Simulation summary

Within rev-vdW-DF2, the elementary step SiFI3* + * → SiFI2* + I* on TaSi2(10-12) with Si termination (remark: not checked against measurements; the surface itself rearranges) is found to have a reaction energy (each species adsorbed separately) of -1.66 eV. Within optB88-vdW//r2SCAN+rVV10, the reaction [C2H5O]* + MoCl5 → Cl* + [C2H5O]MoCl4 at a full inhibitor layer of ethanol (bound by EtOH → C2H5O* + ½ H2; 6.7 per nm²) on clean TiN(100) surface (cell footprint 1.78 nm²) (remark: not checked against measurements; the separated products may be too high) is found to have a reaction energy (from the separated reactants to the separated products) of -0.48 eV. Within optB88-vdW//rev-vdW-DF2, the H-transfer step from adsorbed N(CH3)3 to the Co(0001) surface, N(CH3)3* → CH3N(CH2)CH3* + H* (remark: not checked against measurements) is found to have a reaction energy (each species adsorbed separately) of 0.03 eV. The etch step *Ti + *OH + HF(g) + HF(g) → *Ti-F + HF(g) + H2O(g) (HF turning OH into H2O, with a second HF as the proton's relay) on hydroxylated anatase TiO2(001) with 4.7 terminal OH/nm² (simulation cell with a 1.28 nm² cross-section parallel to the surface) was studied in rev-vdW-DF2//r2SCAN+rVV10 (remark: not checked against measurements; other bonds change too), where its reaction energy (from the separated reactants to the separated products) equals -0.37 eV, its reaction energy (from the separated reactants to the adsorbed products, before desorption) equals -1.02 eV and its desorption energy of both gaseous products equals 0.65 eV. Within optB88-vdW//rev-vdW-DF2, the dissociation of adsorbed W(CO)3 into adsorbed W(CO)2 and CO on the Si-terminated (112) surface of tetragonal WSi2 (remark: this method puts whole depositions too far uphill) is found to have a reaction energy (each species adsorbed separately) of 0.45 eV. the H-transfer step from adsorbed CH3CHCH to the Rh(211) surface, CH3CHCH* → CH3CCH* + H* was studied in r2SCAN+rVV10//rev-vdW-DF2 (remark: not checked against measurements; the slab's lower magnetic state isn't used), where its reaction energy (each species adsorbed separately) equals -0.69 eV. Within RPBE//rev-vdW-DF2, SiIOC(CH3)(CHC(CH3)(O))(a) → SiOC(CH3)(CHC(CH3)(O))(a) + I(a) on NiSi2 (111) with Si termination (remark: not checked against measurements) is found to have a reaction energy (each species adsorbed separately) of -0.11 eV. Within PBE0-D3(BJ) on r2SCAN+rVV10 geometries, the reaction Si-C + NH3 → Si-NH2 + H-C of one molecule with one Si-C bond in hydrogenated a-SiCN containing 21 atom % H (Si46N32C26H28 supercell) (r(Si–C) = 1.96 Å, one bond selected for low E_TS, attacked Si CN = 1 (H) + 3 (C), leaving C CN = 4 (Si), θ(Si–C–Si) = 87°/99°/117° to this bond) (remark: the same calculation in r2SCAN+rVV10 missed its lab check on reaction energies; the glass is a bond-switching model; this glass's gap and easiest reactions may be those of defects) is found to have a reaction energy (from the free gas and the empty glass, negative if favourable) of -0.75 eV. The reaction O-H* + GeCl4 → O-GeCl3* + HCl on methyl-terminated amorphous SiO2 with residual OH (2.8 Si-CH3 and 1.4 OH per nm²), a model of SiOCH (cell footprint 1.45 nm²) was studied in optB88-vdW//r2SCAN+rVV10 (remark: not checked against measurements; one patch of a glass that a learned potential made; the slab may have a lower form), where its reaction energy (from the separated reactants to the adsorbed products) equals -0.39 eV, its reaction energy (from the separated reactants to the separated products) equals -0.03 eV and its desorption energy of the gaseous product equals 0.36 eV. Within r2SCAN+rVV10, the reaction Ru(tmm)(CO)3 → Ru(tmm)(CO)2* + CO* (Ru(tmm)(CO)3 = tricarbonyl(trimethylenemethane)ruthenium) at a full inhibitor layer of butanethiol (bound by BuSH → C4H9* + S* + ½ H2; 2.7 per nm²), less one molecule per cell, on pristine W(110) (cell footprint 1.48 nm²) (remark: not checked against measurements; the inhibitors move aside, over an unknown barrier) is found to have a reaction energy (from the separated reactants to the adsorbed products) of -3.66 eV. Within HSE06-D3(BJ)//r2SCAN+rVV10, the reaction O-H* + Zr(NMe2)4 → O-Zr(NMe2)3* + HNMe2 (Zr(NMe2)4 = tetrakis(dimethylamido)zirconium) on Cu2O(100) with a bridging OH density of 5.6 nm⁻², as a model of the native oxide on Cu (cell footprint 1.43 nm²) (remark: not checked against measurements) is found to have a reaction energy (from the separated reactants to the adsorbed products) of -2.40 eV, a reaction energy (from the separated reactants to the separated products) of -1.97 eV and a desorption energy of the gaseous product of 0.42 eV. the surface reaction Ti(CH3)I3* + H* → TiI3* + CH4* on the Al-terminated Al3Ti(110) surface was studied in RPBE//rev-vdW-DF2 (remark: this method puts whole depositions too far uphill), where its reaction energy (each species adsorbed separately) equals -0.84 eV.